{"compound": "reaction Mo(N(CH3)2)4(g) + 3 (CH3)3CNH2(g) → Mo(s) + 3 CH3C(CH2)CH3(g) + HN(CH3)2(g) + 6 HCN(g) + 10 H2(g)", "method": "ωB97M-V with measured sublimation enthalpies", "remark": "this method missed its lab check", "reaction enthalpy at 298 K [eV]": 10.64}